1. Ni2InSb in Pmn21, uniaxial strain ε = -1.5% along [001]: DFT-PBEsol longest distance from Sb to its first shell of neighbours 2.647 Å, mean transverse strain 0.520 %